Q: What does B2GP-PLYP-D3(BJ)//ωB97X-D3(BJ) give for the gas-phase ion-pair formation e⁻ + CoCp(CO)(NH3) → CoCp(CO)⁻ + NH3⁺ + e⁻ (remark: not checked against measurements; a ground state's spin is unsure; spin-contaminated)?
A: The thermochemical threshold E_th(0 K) is 9.54 eV.

Q: What does ωB97M-V//ωB97X-D3(BJ) give for the gas-phase DEA reaction HfOF + e⁻ → HfF + O⁻ (remark: not checked against measurements)?
A: The thermochemical threshold E_th(0 K) is 5.58 eV.

Task: estimate the r2SCAN-D4//ωB97X-D3(BJ) result for the gas-phase dissociative ionization e⁻ + InH(NEtMe) → In(NEtMe)⁺ + H + 2 e⁻ (remark: not checked against measurements).
Answer: thermochemical threshold E_th(0 K) 7.90 eV

Q: What does PBE0-D3(BJ)//ωB97X-D3(BJ) give for the gas-phase dissociative electron attachment e⁻ + MoO2Cl(NMe2) → MoOCl(NMe2)⁻ + O (remark: not checked against measurements)?
A: The thermochemical threshold E_th(0 K) is 5.12 eV.

Task: estimate the ωB97M-V//ωB97X-D3(BJ) result for the gas-phase ion-pair formation e⁻ + TiH2Cl → TiHCl⁺ + H⁻ + e⁻ (remark: not checked against measurements).
Answer: thermochemical threshold E_th(0 K) 9.54 eV

Q: What does PBE0-D3(BJ)//ωB97X-D3(BJ) give for the gas-phase dissociative electron attachment e⁻ + SiOF2 → SiOF⁻ + F (remark: not checked against measurements)?
A: The thermochemical threshold E_th(0 K) is 3.15 eV.

Q: What does CCSD(T)//ωB97X-D3(BJ) give for the OH⁺ + SiCl₂(OH) + 2e⁻ fragmentation channel of gas-phase SiCl₂(OH)₂ under electron impact (remark: not checked against measurements)?
A: The thermochemical threshold E_th(0 K) is 18.64 eV.

Q: What does PBE0-D3(BJ)//ωB97X-D3(BJ) give for the gas-phase dissociative electron attachment e⁻ + WFCl2 → WFCl + Cl⁻ (remark: not checked against measurements; includes a large, rough spin-orbit shift; a ground state's spin is unsure)?
A: The thermochemical threshold E_th(0 K) is 0.95 eV.

Q: What does r2SCAN-D4//ωB97X-D3(BJ) give for the gas-phase ion-pair formation e⁻ + GaMe3(NHMe2) → GaMe3⁻ + HNMe2⁺ + e⁻ (remark: not checked against measurements)?
A: The thermochemical threshold E_th(0 K) is 8.86 eV.

Task: estimate the B2GP-PLYP-D3(BJ)//ωB97X-D3(BJ) result for the gas-phase ion-pair formation e⁻ + GaFCl → GaF⁺ + Cl⁻ + e⁻ (remark: not checked against measurements).
Answer: thermochemical threshold E_th(0 K) 8.85 eV

Task: estimate the r2SCAN-D4//ωB97X-D3(BJ) result for the gas-phase dissociative electron attachment e⁻ + Y(NH2) → Y + NH2⁻ (remark: not checked against measurements; an atom's spin-orbit lowering may be too small).
Answer: thermochemical threshold E_th(0 K) 3.38 eV

Q: What does ωB97M-V//ωB97X-D3(BJ) give for the gas-phase ion-pair formation e⁻ + TaCl5(NCMe) → TaCl5⁻ + MeCN⁺ + e⁻ (NCMe: acetonitrile) (remark: not checked against measurements)?
A: The thermochemical threshold E_th(0 K) is 9.99 eV.

Q: What does B2GP-PLYP-D3(BJ)//ωB97X-D3(BJ) give for the gas-phase dissociative ionization e⁻ + SnMeBr2 → SnBr2⁺ + CH3 + 2 e⁻ (remark: not checked against measurements)?
A: The thermochemical threshold E_th(0 K) is 10.39 eV.

Q: What does CCSD(T)//ωB97X-D3(BJ) give for dissociative electron ionisation of an isolated WHCl₃ molecule giving neutral WCl₃, H⁺ and 2 outgoing electrons (remark: not checked against measurements)?
A: The thermochemical threshold E_th(0 K) is 16.40 eV.

Q: What does r2SCAN-D4//ωB97X-D3(BJ) give for dissociative electron ionisation of an isolated WOCl₂ molecule giving neutral WCl₂, O⁺ and 2 outgoing electrons (remark: not checked against measurements; a ground state's spin is unsure)?
A: The thermochemical threshold E_th(0 K) is 21.52 eV.

Q: What does ωB97M-V//ωB97X-D3(BJ) give for the gas-phase ion-pair formation e⁻ + GaEt3 → GaEt2⁺ + C2H5⁻ + e⁻ (remark: not checked against measurements)?
A: The thermochemical threshold E_th(0 K) is 8.99 eV.